Calculated properties

Y3Sn6N11 (P4bm) by DFT-PBE → average electron effective mass 0.20 mₑ
Sb2Se2Te, atomically thin sheet, biaxial in-plane strain ε = -1.6% by GLLB-SC → average electron effective mass 0.16 mₑ
GeHf2N4 (Pm) by DFT-PBE → average electron effective mass 0.41 mₑ
K3BiCl6 (Fm-3m) by DFT (LDA) (remark: doubtful) → average electron effective mass 0.63 mₑ
trigonal ordered W0.5Mo0.5Se0.75Te1.25 (P3m1), uniaxial strain ε = -2% along [0001] by DFT (LDA) → average electron effective mass 0.46 mₑ
Pb3Ge5S3Se5, atomically thin sheet by optB88-vdW → average electron effective mass 0.48 mₑ
monoclinic Sc4O3S3 (P2/m) by DFT-r2SCAN → average electron effective mass 0.24 mₑ
orthorhombic Y2ScAsN4 (Pmm2) by DFT-PBE (remark: doubtful: the gap is so narrow that the bands may be inverted) → average electron effective mass 0.54 mₑ
monoclinic TiSiO4 (C2), (001) in-plane biaxial strain of +1% by MS2 (remark: doubtful) → average electron effective mass 7.02 mₑ
MoS2, atomically thin sheet, uniaxial ε = +1% along the shortest lattice translation by DFT-PBEsol → average electron effective mass 0.44 mₑ
tetragonal Sr2InNbO6 (P4/mmm) by DFT-r2SCAN (remark: doubtful) → average electron effective mass 0.48 mₑ
trigonal ordered Ge0.375Si0.625 (P3m1), (0001) in-plane biaxial strain of -1% by DFT-PBE (remark: doubtful: the gap is so narrow that the bands may be inverted) → average electron effective mass 0.31 mₑ
trigonal ordered AlTe0.25Se0.5S0.25 (P3m1), uniaxial strain ε = +0.8% along [1-100] by PBE+D3(BJ) → average electron effective mass 0.46 mₑ
monoclinic ScInGa2O6 (Cm), (001) in-plane biaxial strain of -1% by DFT (LDA) → average electron effective mass 0.26 mₑ
trigonal ordered GaSe0.5S0.5 (P3m1) by r2SCAN+rVV10 (remark: doubtful) → average electron effective mass 0.18 mₑ
monoclinic ordered Ge0.25Si0.75 (Cm) by DFT-PBE (remark: doubtful) → average electron effective mass 0.28 mₑ